Computed values

According to PBEsol (partly with r2SCAN force constants) + T-matrix and Boltzmann transport, a B substitutional on Ga (B_Ga) in wurtzite gallium(III) nitride (charge state 0, defect concentration 1×10²⁰ cm⁻³, orientational average) (remark: the same calculation in r2SCAN missed its lab check; from a small supercell, whose images affect the defect strongly) has a phonon thermal conductivity degradation (T = 300 K) of 35 % and an increase in thermal resistivity at 300 K of 2.4 m K/kW.

According to HSE06 (partly with r2SCAN force constants) + T-matrix and Boltzmann transport, an Y substitutional on In (Y_In) in IGZO (ZnInGaO4) (R3m, rhombohedral) (ordered structure, neutral defects, concentration 1 × 10²⁰ cm⁻³, directionally averaged) (remark: the same calculation in r2SCAN missed its lab check; the real, disordered material conducts heat much less well; probably a little high, from the phonon mesh) has a phonon thermal conductivity degradation (T = 300 K) of 2.5 % and an increase in thermal resistivity at 300 K of 1.0 m K/kW.

According to r2SCAN + T-matrix and Boltzmann transport, an As substitutional on Zn (As_Zn) in wurtzite zinc(II) oxide (q = +3, defect density 1×10²⁰ cm⁻³, without phonon-carrier scattering, orientational average) (remark: this method missed its lab check on dopants that give free carriers; the defect's scattering is probably a little low) has a phonon thermal conductivity degradation (T = 300 K) of 46 % and an increase in thermal resistivity at 300 K of 18 m K/kW.

At the r2SCAN + T-matrix and Boltzmann transport level, a Ga substitutional on C (Ga_C) in zinc-blende carborundum (defect conc. 1E20/cm3, q = +2, 3 unpaired e⁻, excl. free-carrier scattering) (remark: this method missed its lab check on dopants that give free carriers; the defect's scattering is probably a little low; leaves out scattering by the defect's spin or reorientation; may not be converged in the phonon mesh) shows a phonon thermal conductivity degradation (T = 300 K) of 59 % and an increase in thermal resistivity at 300 K of 2.8 m K/kW.

At the r2SCAN + T-matrix and Boltzmann transport level, a Ga substitutional on Zr (Ga_Zr) in monoclinic zirconium oxide (P2_1/c, monoclinic) (q = -1, defect density 1×10²⁰ cm⁻³, without phonon-carrier scattering, orientational average) (remark: this method missed its lab check on dopants that give free carriers; the defect's scattering is probably a little low; the host's anharmonic force constants fit less well than usual) shows a phonon thermal conductivity degradation (T = 300 K) of 13 % and an increase in thermal resistivity at 300 K of 14 m K/kW.

At the r2SCAN + T-matrix and Boltzmann transport level, an O substitutional on P (O_P) in ZB indium(III) phosphide (charge-neutral paramagnetic centers with 1 unpaired electron, N_def = 1×10^20 cm^-3) (remark: this method missed its lab check; leaves out scattering by the defect's spin or reorientation) shows a phonon thermal conductivity degradation (T = 300 K) of 35 % and an increase in thermal resistivity at 300 K of 8.3 m K/kW.

At the r2SCAN + T-matrix and Boltzmann transport level, a F substitutional on N (F_N) in zinc-blende boron nitride (neutral defects at 1e20 cm⁻³) (remark: this method missed its lab check; rough, as a distortion around the defect is nearly unstable) shows a phonon thermal conductivity degradation (T = 300 K) of 60 % and an increase in thermal resistivity at 300 K of 1.8 m K/kW.

At the PBEsol (partly with r2SCAN force constants) + T-matrix and Boltzmann transport level, interstitial Fe (Fe_i) in monoclinic hafnium dioxide (P2_1/c, monoclinic) (1 × 10^20 defects per cm^3, each with charge +3 and 3 unpaired electrons, no scattering by free carriers, mean over crystal directions) (remark: the same calculation in r2SCAN missed its lab check on dopants that give free carriers; the defect's scattering is probably a little low; leaves out scattering by the defect's spin or reorientation; the host's anharmonic force constants fit less well than usual) shows a phonon thermal conductivity degradation (T = 300 K) of 22 % and an increase in thermal resistivity at 300 K of 21 m K/kW.